| Formula | Symmetry | System | Functional | Lattice strain perpendicular to the (110) planes [%] |
|---|---|---|---|---|
| tetragonal La2CoO4 | I4/mmm | +1% biaxial strain in the (110) plane | DFT-PBE | -1.025 |
| beta-Mo2N | - | -1% biaxial strain in the (110) plane | DFT-PBE | 0.841 |